Within LDA (VWN), WFeCo4 (F-43m) is found to have a magnetization M of 0.79 μ_B/atom.
GdGa$_{2}$ (No. 191) was studied in r²SCAN+SOC, where its magnetization M equals 2.42 μ_B/atom.
Within PBEsol, TaTiCo$_{2}$ (No. 123) (1/1 SL) (remark: doubtful) is found to have a magnetization M of 0.48 μ_B/atom.
Within PBEsol, Mn3Fe3Ge2 (Pmmn) (2 + 2 superlattice) (remark: doubtful) is found to have a magnetization M of 0.69 μ_B/atom.
Ca2Mn2SbAsH2 (P4mm) (1 + 1 superlattice) was studied in PBEsol (remark: not the ground state), where its magnetization M equals 0.46 μ_B/atom.
Co$_{2}$Ir$_{2}$Rh (No. 85) (2/2 SL) was studied in r2SCAN, where its magnetization M equals 0.92 μ_B/atom.
NdSF (P4/nmm) was studied in r2SCAN, where its magnetization M equals 1.00 μ_B/atom.
Within HSE06, ordered Fe$_{3}$Si$_{0.5}$Ge$_{0.5}$ (No. 115) (2/2 SL) is found to have a magnetization M of 2.09 μ_B/atom.